Simulation summary

Task: estimate the PET-OMAD-S (machine-learned potential) result for HfPd2Li in Fm-3m, #225.
Answer: volume per atom 15.6 Å^3/atom